| compound | space group | theory | result |
|---|---|---|---|
| LaRhF7 | P2_1/c, monoclinic | DFT-r2SCAN | nearest neighbours (Rh–F) 1.89 Å; nearest neighbours (La–F) 2.30 Å |
| Sn2AsSe | I4_1/amd, tetragonal | r2SCAN+rVV10 | electrons per atom (filled shells, Sn 5s) 1.7; band centre from the Fermi level (filled shells, Sn 5s) -6.41 eV; electrons per atom (filled shells, Sn 5p) 1.9; electrons per atom (filled shells, As 4s) 1.7; band centre from the Fermi level (filled shells, As 4s) -10.96 eV; electrons per atom (filled shells, As 4p) 3.6 |